First-principles data

compound & symmetry & functional & ΔEf [eV/atom] \\
\hline
Ge1 O8 Si1 Zr2 & I-4m2 & MACE-MPA-0 (machine-learned potential) & -2.97 \\
NbWO4 & I-4m2 & rev-vdW-DF2 & -2.36 \\